First-principles data

Co at the Σ13 (31-40)[0001] symmetric tilt grain boundary in hcp Ru (substituting on the most compressed Ru site, one solute atom per 0.83 nm²) was studied in r²SCAN (remark: this method missed its lab check), where its segregation energy relative to a substitutional site in bulk Ru (negative = favorable segregation) equals -0.37 eV.